DFT results

SnZn2SeTe2 in P-3m1; DFT-r2SCAN; density ρ: 6.615 g cm⁻³; mean distance to the closest neighbouring atom: 2.854 Å; lattice parameter along the a axis: 4.093 Å; lattice constant c: 10.10 Å; average distance from the Zn site to its 6 nearest neighbors: 2.817 Å